{"compound": "amorphous Al2O3 with a surface fluorine density of 7.2 nm⁻²", "system": "intact adsorbed SiH3(NiPr2), coverage 0.90 per nm²", "method": "r2SCAN on r2SCAN+rVV10 geometries", "remark": "one small patch, and a learned potential made the glass; the surface is metastable, as it has a lower form; a bond of the surface opens", "E_vac(with adsorbate) − E_vac(without adsorbate) [eV]": -1.51}
{"compound": "the gas-phase ion-pair formation e⁻ + GeH2(PH3) → GeH2⁻ + PH3⁺ + e⁻", "method": "PBE0-D3(BJ)//ωB97X-D3(BJ)", "remark": "not checked against measurements", "reaction threshold energy from thermochemistry at 0 K [eV]": 9.55}